orthorhombic Cu₂GeSe₃; DFT (r2SCAN); crystal density: 5.60 g/cc; ΔE vs. competing phases: 12 meV/atom; atomization energy per atom: 3.50 eV atom⁻¹; electronic density of states at the Fermi level N(E_F): 0.12 per eV per atom [experiment: density = 5.57 g/cm³]
Hf₂TiO₆ (hafnium titanium oxide) (Pbcn); r2SCAN+rVV10; crystal density: 8.18 g/cc; ΔE vs. competing phases: 24 meV/atom; atomization energy per atom: 7.61 eV atom⁻¹
WGe₂ (tungsten germanide) (I4/mmm); DFT (r2SCAN); crystal density: 12.10 g/cc; ΔE vs. competing phases: 129 meV/atom; atomization energy per atom: 5.11 eV atom⁻¹; electronic density of states at the Fermi level N(E_F): 0.20 per eV per atom [experiment: density = 12.1 g/cm³ (MoSi2 type, X-ray density, Ge-rich limit of homogeneity range, X-ray powder diffraction)]
Gd₃NSe₃ (Pnma); DFT (r2SCAN); crystal density: 7.17 g/cc; ΔE vs. competing phases: -5 meV/atom; atomization energy per atom: 5.58 eV atom⁻¹
Ho3SnN (Pm-3m); r2SCAN+rVV10; crystal density: 9.84 g/cc; electronic density of states at the Fermi level N(E_F): 0.50 per eV per atom
BiFPbS₂ (P4/nmm); optB86b-vdW; crystal density: 7.30 g/cc; ΔE vs. competing phases: 12 meV/atom
Fe₁₃Ge₂ (iron germanide) (P1̄); DFT (r2SCAN); crystal density: 8.07 g/cc; ΔE vs. competing phases: 11 meV/atom; atomization energy per atom: 4.61 eV atom⁻¹; electronic density of states at the Fermi level N(E_F): 0.51 per eV per atom
intermetallic Ho₃Ni₆In₂ (Im3̄m); DFT (r2SCAN); crystal density: 9.62 g/cc; ΔE vs. competing phases: 70 meV/atom; electronic density of states at the Fermi level N(E_F): 0.63 per eV per atom
VFeAs2 (P21/m); DFT (r2SCAN); crystal density: 6.99 g/cc; ΔE vs. competing phases: 35 meV/atom; atomization energy per atom: 4.12 eV atom⁻¹; electronic density of states at the Fermi level N(E_F): 0.49 per eV per atom
huntite-type Al₃B₄NdO₁₂; DFT (r2SCAN); crystal density: 4.16 g/cc; ΔE vs. competing phases: -12 meV/atom [experiment: density = 4.15 g/cm³ (huntite, from lattice constants)]
ordered Ga₀.₈₇₅Al₀.₁₂₅As (F4̄3m); r2SCAN+rVV10; crystal density: 5.13 g/cc; ΔE vs. competing phases: 2 meV/atom; atomization energy per atom: 3.55 eV atom⁻¹
AlAsMg₂N₄ (Pmn2₁); DFT (r2SCAN); crystal density: 3.72 g/cc; ΔE vs. competing phases: 20 meV/atom; atomization energy per atom: 4.51 eV atom⁻¹
Pd₅AgP (palladium silver phosphide) (P4/mmm); DFT (r2SCAN); crystal density: 10.42 g/cc; ΔE vs. competing phases: 6 meV/atom; atomization energy per atom: 4.15 eV atom⁻¹; electronic density of states at the Fermi level N(E_F): 0.38 per eV per atom
AgZn₂GaS₄ (silver zinc gallium sulfide) (Pmn2₁); DFT (r2SCAN); crystal density: 4.41 g/cc; ΔE vs. competing phases: 8 meV/atom; atomization energy per atom: 3.34 eV atom⁻¹
SbScSe₃ (R3m); r2SCAN+rVV10; crystal density: 5.24 g/cc; ΔE vs. competing phases: 41 meV/atom; atomization energy per atom: 4.10 eV atom⁻¹
Ge₃Te₄ (R3̄m); HSE06+D3; crystal density: 6.80 g/cc; ΔE vs. competing phases: 18 meV/atom